DFT-r2SCAN run on S substituting for Ti at the coincidence interface of C54 TiSi2(001) with N-terminated wurtzite AlN(000-1), ground-state site, one solute per 0.79 nm², 4:9 surface-cell ratio, relative rotation 0.1°, AlN under 2.5% and 1.9% strain, lattice constants a < b < c (remark: an idealized interface, with no sites tried inside the AlN) finished: shortest S-Si distance from the solute = 2.18 Å, shortest S-Ti distance from the solute = 2.45 Å, shortest S-Al distance from the solute = 2.88 Å, shortest S-N distance from the solute = 2.94 Å, Bader charge of the S solute = -1.48 e, Voronoi volume V_V of solute S = 16.0 Å^3